Calculated properties

## gas-phase dissociation GaCl3(OMe2) → GaCl2(OMe2) + Cl
CCSD(T)//ωB97X-D3(BJ) results
remark: not checked against measurements
0 K bond dissociation energy: 4.49 eV